Calculated properties

According to r²SCAN+D3(BJ), an isolated sheet of ordered ZrSe0.5Te1.5 (Pm) (2L) has a cleavage energy E_cl of 0.37 J/m².